We ran r2SCAN+rVV10 on a single Bi adatom on bare InAs(110) (remark: this method missed its lab check on barriers) and found that its E_a for hopping along the second-fastest diffusion direction is 1.096 eV.